Calculated properties

C2CrMoTaV (Pm) (superlattice, 1/1 stacking) was studied in r2SCAN meta-GGA, where its density equals 9.554 g/cm³, its mean distance to the nearest neighbour equals 2.038 Å, its lattice constant a equals 4.638 Å, its lattice constant b equals 2.963 Å, its lattice constant c equals 5.119 Å and its β of the conventional cell equals 93.89 °.
Within HSE06 hybrid DFT, cubic AlLaO3 is found to have an energy of formation of -3.50 eV per atom. When AlLaO3 (perovskite, R-3c) is measured, the formation enthalpy is -1801.6 kJ/mol (298 K).
ordered HfTa0.5Nb0.5Cr4 (P-4m2) (superlattice, 2/2 stacking) was studied in TM, where its density of states within about 0.4 eV of the Fermi level equals 0.713 states/eV per atom.
ordered RuCoCuAl0.5Ga0.5 (P4mm) (superlattice, 1/1 stacking) was studied in HSE06 hybrid DFT (remark: doubtful), where its volume equals 12.9 Å³ per atom.